DFT results

crystal	space group	theory	E$_{mix}$ (ref. In$_5$AlP$_4$Sb$_2$ and In$_5$AlAs$_4$Sb$_2$, both Pm) [meV per atom]
monoclinic AlAs$_3$In$_5$PSb$_2$	Pm	SG4	0.956
monoclinic AlAsIn$_5$P$_3$Sb$_2$	Pm	SG4	-0.670
monoclinic AlAs$_2$In$_5$P$_2$Sb$_2$	Pm	r2SCAN meta-GGA	2.292